Computed values

compound & space group & system & theory & result & expt. \\
\hline
alpha-copper indium selenide & - & (110)-oriented surface, 8.2 Å thick layer & PBE+D3(BJ) & E_vac − E_CBM 4.31 eV & CuInSe2 (chalcopyrite, I-42d): electron affinity 4.58 eV (300 K) \\
bismuth oxyselenide (Bi2O2Se) & I4/mmm & (101)-oriented surface, 11.1 Å thick layer & GGA-PBE & E_vac − E_CBM 3.31 eV & - \\
BaSrCuO3 & Imm2 & (010)-oriented surface, 6.0 Å thick layer & GGA-PBE & electronic DOS in a window of about ±0.2 eV centered on the Fermi energy 0.334 states/eV per atom & - \\
Ag4Ga4S6TeSe & P1 & - & HSE06@PBE & calculated VBM–CBM gap 1.68 eV & - \\